First-principles data

With revTPSS, we obtain for substitutional Sb on the Te site (Sb_Te) in orthorhombic PdPtSTe (No. 25) (x_Sb = 25%) a density of states within about 0.4 eV of the Fermi energy of 0.332 states/eV per atom.

Calculations on neutral Li at an interstitial site (Li_i) in tetragonal Ba2ZrNbO6 (No. 123) (30 atoms per supercell) with DFT (PBE) yield a greatest distance moved by any host atom of 0.325 Å.

With DFT (PBE), we obtain for the orthorhombic TaTiSi2 (1 0 0) surface (No. 65) (t_film = 8.9 Å) a work function φ of 4.06 eV.

With PET-OMat-S+D3(BJ) (machine-learned potential), we obtain for monoclinic In3Ga3Se2Te4 (No. 8) a bulk modulus of 22 GPa.

Calculations on hexagonal IrAl5Cu (No. 187) with DFT (r2SCAN) yield a density of states within about 0.4 eV of the Fermi energy of 0.378 states/eV per atom.

With DFT (r2SCAN), we obtain for tetragonal Y2ScInF12 (No. 121) (remark: doubtful) a hole conductivity effective mass (directional harmonic mean) of 3.832 m_e.

With DFT (PBE), we obtain for a freestanding sheet of monoclinic W2S3Se (No. 8) (2-layer slab) (remark: doubtful) a CBM depth below vacuum of 3.73 eV.

With MACE-MPA-0+D3(BJ) (machine-learned potential), we obtain for rhombohedral CsRbClI (No. 160) a cell volume per atom of 44.6 Å3/atom.

With DFT (PBEsol), we obtain for the tetragonal ZrHfN2 (1 1 0) surface (No. 123) (t_film = 9.0 Å) a mean distance to the closest neighbouring atom of 2.197 Å, a distance between the top and bottom atomic planes of the slab of 6.942 Å and a minimum atomic pair distance r_min of 2.118 Å.

With DFT (PBE), we obtain for the FeB-type titanium monosilicide (0 0 1) surface (No. 62) (t_film = 4.9 Å) a density of states within about 0.2 eV of the Fermi energy of 1.167 states/eV per atom.

With DFT (PBE), we obtain for D03 Cu3Al a formation enthalpy of -0.17 eV atom⁻¹. When Cu3Al (phase not stated) is measured, the formation enthalpy is -16.8 kcal/mol (298 K).

With r2SCAN+rVV10, we obtain for neutral C at an interstitial site (C_i) in fluorite-type lutetium dihydride (No. 225) (24 atoms per supercell) a density of states within about 0.4 eV of the Fermi energy of 0.119 states/eV per atom.

Calculations on the orthorhombic Ni2AlAs (0 1 0) surface (No. 26) (t_film = 5.7 Å) with optB88-vdW (remark: doubtful: it includes the strain energy of another functional's geometry) yield an E_surf of 0.99 J m-2.

Calculations on substitutional N on the O site (N_O) in rutile tin(IV) oxide (No. 136) (sublattice concentration 1/32) with DFT-LDA yield a net spin magnetisation per cell of 1 μB and a maximum spin magnetic moment on a single atom of 0.750 μB.

Calculations on c-elemental silicon with DFT (PBEsol) yield a computed smallest direct gap of 2.510 eV. In the lab, Si (Fd-3m) shows a smallest direct gap of 3.34 eV (at zone centre).

With DFT-LDA, we obtain for the (11-20) surface of TiSnSe (P3m1) (8.4 Å film) a density of states within about 0.2 eV of the Fermi energy of 0.869 states/eV per atom.